optPBE-vdW predicts that a neutral As-on-In antisite (site 2 of 4) in In7P3As4 in Imm2 (28-atom cell, from the pure elements) (remark: doubtful: it includes the strain energy of another functional's geometry) has an energy of formation of 1.55 eV.
rev-vdW-DF2 gives an ultrathin sheet of SnGeTe₂ in R3m (1 layer) a cleavage energy Ecl of 0.48 J m⁻².